PtSiZr (space group Pnma), +1.2% uniaxial strain along [100] by DFT (PBEsol) → calculated band gap 0.0 eV